{"compound": "Cd5Ag", "space_group": "P-6m2", "system": "on the lattice of Au5Ag", "method": "HISS", "remark": "doubtful", "mean density of states in a window of roughly ±0.2 eV centred on EF [states/eV per atom]": 0.198}
{"compound": "Ga5N2PAs2", "space_group": "R3m, no. 160", "method": "hybrid DFT (HSE06)", "mean density of states in a window of roughly ±0.2 eV centred on EF [states/eV per atom]": 0.045}
{"compound": "antiperovskite AuCa3N", "system": "+2.4% [001] uniaxial strain, lateral dimensions fixed", "method": "r2SCAN+SOC", "mean density of states in a window of roughly ±0.2 eV centred on EF [states/eV per atom]": 0.410, "strain-induced change in total energy [meV per atom]": 4.435, "σ (uniaxial, tension positive) [GPa]": 2.574}
{"compound": "CuIr2Y2", "space_group": "Immm, no. 71", "system": "[010] axis strained uniaxially by -1.5%", "method": "DFT (PBEsol)", "mean density of states in a window of roughly ±0.2 eV centred on EF [states/eV per atom]": 0.639, "strain-induced change in total energy [meV per atom]": 1.920, "σ (uniaxial, tension positive) [GPa]": -2.114}
{"compound": "Zr2PdSb3", "space_group": "P-4m2", "system": "+1.5% biaxial strain in the (001) plane", "method": "hybrid DFT (HSE06)", "mean density of states in a window of roughly ±0.2 eV centred on EF [states/eV per atom]": 0.405, "strain-induced change in total energy [meV per atom]": 5.740, "⟨σ∥⟩ (tension positive) [GPa]": 2.604}
{"compound": "Pt4MoTa", "space_group": "Pmmm, no. 47", "method": "DFT (PBEsol)", "mean density of states in a window of roughly ±0.2 eV centred on EF [states/eV per atom]": 0.575, "G_Hill [GPa]": 141.3, "isotropic Young's modulus in the Voigt–Reuss–Hill (VRH) scheme [GPa]": 365.6, "ν_VRH": 0.293, "longitudinal wave speed cL in a polycrystal [km/s]": 5.013, "isotropic aggregate VS [km/s]": 2.710}
{"compound": "Zr2CN", "space_group": "Pnnm", "method": "HSEsol", "mean density of states in a window of roughly ±0.2 eV centred on EF [states/eV per atom]": 0.218}
{"compound": "HfSi", "space_group": "Cmcm", "method": "LAK", "mean density of states in a window of roughly ±0.2 eV centred on EF [states/eV per atom]": 0.244}